First-principles data

Compound, Symmetry, Case, Functional, Result
benitoite-type BaSi4O9, -, -, HSE, calculated minimum vertical band gap 6.427 eV
Na2AgBiS4, P2, -, r²SCAN, D(E) averaged from about 0.4 eV below to about 0.4 eV above EF 0.368 states/eV per atom; ΔE relative to the I-4 configuration -71.58 meV per atom
CdSnO2, I-42d, -, r²SCAN, calculated bandgap 0.0 eV
ZrTaNb6, Amm2, under +2.4% shear between [001] and [010], HSE, D(E) averaged from about 0.2 eV below to about 0.2 eV above EF 1.091 states/eV per atom; energy relative to the unstrained structure 0.850 meV per atom; σ_shear 0.633 GPa
Rb2SnSeTe, P21/m, -, r²SCAN50, refractive index at 589 nm 2.263; imaginary refractive index (589 nm) 0.000; refractive index at 193 nm 2.177; imaginary refractive index (193 nm) 1.026
Fe3In2B2, Cmmm, no spin, r²SCAN, D(E) averaged from about 0.4 eV below to about 0.4 eV above EF 1.054 states/eV per atom
CuAlF4, P-43m, at 4 GPa, DFT-LDA, atomic volume 12 Å^3/atom
Pd5Ag, C2/m, -, PET-OMat-S (machine-learned potential), ΔHf 0.0 eV/atom